[rev-vdW-DF2] α-cristobalite SiO2(101) with a single-silanol density of 4.9 nm⁻², band of the Hf-O stretch of OH bonded to Hf (mixed with the bend of OH bonded to Hf; the 3rd highest in wavenumber of 3 such; 2 modes per cell) at the reacting site before the step Hf-O-H* + SiH(NMe2)3 → Hf-O-SiH(NMe2)2* + HNMe2 (earlier: HfCl4 binds at O-H and loses Cl as HCl, then H2O replaces the grafted group's Cl with OH, releasing HCl (three times)), 1.6 nm² surface cell: average length of the stretching bonds = 2.028 Å